First-principles data

formula & case & theory & shortest nonbonded Si···Se distance between adsorbate Si and surface Se [Å] & largest change in Si–H bond distance upon adsorption [Å] \\
\hline
SiH4 adsorbed on a free monolayer of WSe2 & coverage 0.66 per nm², intact & r2SCAN+rVV10 & 3.56 & 0.002 \\